DFT-PBEsol gives SrMgAuGa (R3m) a formation energy of -0.44 eV per atom.

LAK predicts that H6S2IBr (R3m) (remark: doubtful: it includes the strain energy of another functional's geometry) has a formation energy of -0.28 eV per atom.

DFT (r2SCAN) predicts that Mg2CdCuS4 (R3m) has a formation energy of -0.99 eV per atom.

DFT-PBEsol predicts that Cd3In2GaSb3S3 (Cm) has a formation energy of -0.32 eV per atom.

DFT (LDA) predicts that ordered Ga0.75Al0.25Sb (Pm) (remark: doubtful: it includes the strain energy of another functional's geometry) has a formation energy of -0.12 eV per atom.

r²SCAN+D3(BJ) gives Zr3N2 (R-3c) a formation energy of -1.65 eV per atom.

DFT-PBEsol gives V2CGe (C2/m) a formation energy of -0.50 eV per atom.

DFT-PBEsol predicts that RbLaSe2 (R-3m) has a formation energy of -1.78 eV per atom.

DFT (LDA) gives Ge2SnTe3S (Cm) (remark: doubtful: it includes the strain energy of another functional's geometry) a formation energy of -0.15 eV per atom.

optB86b-vdW gives BiNbO4 (Cmc2_1) (remark: doubtful: it includes the strain energy of another functional's geometry) a formation energy of -2.22 eV per atom.

DFT-PBEsol gives Ti4IrAg (P4/mmm) a formation energy of -0.38 eV per atom.

MACE-MPA-0 (machine-learned potential) predicts that W2CuRuIr2Rh2 (C222) has a formation energy of -0.17 eV per atom.

optB88-vdW gives BAl3AsSb3 (R3m) (remark: doubtful: it includes the strain energy of another functional's geometry) a formation energy of -0.04 eV per atom.

PET-MAD-S 1.6 (machine-learned potential) predicts that InGaBP3 (Imm2) has a formation energy of -0.18 eV per atom.

rMS-RPBEl predicts that CsKH4N2 (Pm) (remark: doubtful: it includes the strain energy of another functional's geometry) has a formation energy of -0.20 eV per atom.

DFT (LDA) gives NbRuRhPt (Pmmm) (remark: doubtful: it includes the strain energy of another functional's geometry) a formation energy of -0.52 eV per atom.